Computed values

Experiment gives MgO (Fm-3m) a bulk modulus of 162.8 GPa (periclase, 298 K, adiabatic, Voigt-Reuss-Hill average).
Q: What does PBEsol give for MgO?
A: The bulk modulus K is 161 GPa.

Task: estimate the PET-OMAD-S (machine-learned potential) result for Mg3Sn2Te5 in C2/m.
Answer: bulk modulus K 45 GPa

Q: What does PET-OMat-S (machine-learned potential) give for AgCuZnSiSe4 in I-4?
A: The bulk modulus K is 56 GPa.

Task: estimate the PBEsol result for Sc5GaN6 in P2/m.
Answer: bulk modulus K 212 GPa

Task: estimate the PET-OMat-S (machine-learned potential) result for C4VMo7 in P3m1.
Answer: bulk modulus K 246 GPa

Task: estimate the PET-OMat-S+D3(BJ) (machine-learned potential) result for Mg3In2Se6 in R3.
Answer: bulk modulus K 34 GPa

Task: estimate the PBEsol result for NaAgSe in Cmme.
Answer: bulk modulus K 25 GPa

Q: What does r²SCAN give for RuPdP in F-43m?
A: The bulk modulus K is 226 GPa.

Q: What does PET-MAD-S 1.6 (machine-learned potential) give for ordered Cs2AgP0.5As0.5 in Amm2?
A: The bulk modulus K is 18 GPa.

Task: estimate the HSE06 result for ordered Ti0.5Zr0.5SnBi in P4mm.
Answer: bulk modulus K 89 GPa

Q: What does PBEsol give for Ti3SnC in Pm-3m?
A: The bulk modulus K is 162 GPa.

Task: estimate the MACE-MPA-0 (machine-learned potential) result for Ga4Al3Sb4As3 in R3m.
Answer: bulk modulus K 55 GPa

Task: estimate the PBEsol result for PbCrF6 in R-3.
Answer: bulk modulus K 10 GPa

Q: What does HSE06 give for Cs2PtS2 in Immm?
A: The bulk modulus K is 34 GPa.

Task: estimate the PBEsol result for ordered LiCaBr2.5Cl0.5 in P1.
Answer: bulk modulus K 25 GPa

Q: What does SevenNet-l3i5 (machine-learned potential) give for Al7P4Sb2As in P1?
A: The bulk modulus K is 64 GPa.

Q: What does MACE-MPA-0 (machine-learned potential) give for ZrTa2TiSi2 in Cm?
A: The bulk modulus K is 173 GPa.

Task: estimate the HSE06 result for PdAg4Sn in C2/m.
Answer: bulk modulus K 98 GPa

Q: What does LDA give for HgP2 in P-3m1 (remark: doubtful: it relaxed to a cell whose proportions differ from the given one's by over 8%)?
A: The bulk modulus K is 35 GPa.

Q: What does SevenNet-0 (machine-learned potential) give for ordered TaV2As0.5P2.5 in Cm?
A: The bulk modulus K is 156 GPa.

Task: estimate the HSE06 result for BaGa2O4 in I41/a.
Answer: bulk modulus K 108 GPa

Task: estimate the EAM (force field) result for WAl2Cu in P4/mmm (remark: doubtful: it relaxed to a cell whose proportions differ from the given one's by over 8%).
Answer: bulk modulus K 107 GPa

Q: What does PBEsol give for Hf5TiS6 in P-62m?
A: The bulk modulus K is 162 GPa.

Q: What does PET-OMAD-S (machine-learned potential) give for ZrMoSi2 in Pmm2?
A: The bulk modulus K is 146 GPa.

Task: estimate the PET-MAD-S 1.6 (machine-learned potential) result for ordered BaMgSe0.5S1.5 in Pmm2.
Answer: bulk modulus K 50 GPa

Q: What does PET-OMat-S (machine-learned potential) give for Ga3AlSb3N in Pmm2?
A: The bulk modulus K is 56 GPa.

Task: estimate the PBEsol result for YAuSi in P-6m2.
Answer: bulk modulus K 95 GPa

Q: What does MACE-MPA-0 (machine-learned potential) give for Ba2ScAuO6 in Fm-3m?
A: The bulk modulus K is 134 GPa.

Q: What does PBEsol give for RbHgGaF6 in P312?
A: The bulk modulus K is 30 GPa.

Task: estimate the PBEsol result for V2Nb2CN3 in Amm2.
Answer: bulk modulus K 326 GPa

Q: What does PET-MAD-S 1.6 (machine-learned potential) give for K2LiP in R3m (remark: doubtful: it relaxed to a cell whose proportions differ from the given one's by over 8%)?
A: The bulk modulus K is 12 GPa.

Task: estimate the rev-vdW-DF2 result for TaSe2H in R3m.
Answer: bulk modulus K 51 GPa